Q: What does GGA-PBEsol give for Al replacing Si (10-fold site) in ZrTiGe2Si2 (No. 5) (8.33% Al doping)?
A: The near-Fermi-level density of states (DOS, window half-width ≈ 0.4 eV) is 0.372 states/eV per atom.

Task: estimate the r²SCAN result for vacancy-ordered double perovskite Cs2PtCl6 (No. 225).
Answer: total (electronic + ionic) dielectric constant 5.0

Task: estimate the LDA result for a neutral Cd vacancy defect in ordered Cd0.5Hg0.5Te (No. 156) (36-atom cell, chemical potentials of the pure elements) (remark: doubtful: it includes the strain energy of another functional's geometry).
Answer: formation energy E_f 2.53 eV

Q: What does GGA-PBEsol give for a (110)-oriented rock-salt HfN surface (No. 225) (thickness t = 12.7 Å)?
A: The work function Φ is 3.70 eV.
In experiments on HfN (Fm-3m), the work function is 3.7 eV.

Q: What does PBE+D3(BJ) give for CsRbCd2Br6 (No. 225)?
A: The max. Γ phonon freq. (computed cell) is 182.3 1/cm.

Task: estimate the optB88-vdW result for Al3Ga3Sb2As4 (P3m1) (remark: doubtful: it includes the strain energy of another functional's geometry).
Answer: formation enthalpy -0.35 eV per atom

Q: What does GGA-PBE give for CaZrNb2O8 (No. 5)?
A: The cell volume per atom is 12.0 Å^3/atom.

Task: estimate the r2SCAN+D3(BJ) result for ordered Sb2Se1.5Te1.5 (No. 12).
Answer: average distance from Sb to its 6 nearest neighbors 2.983 Å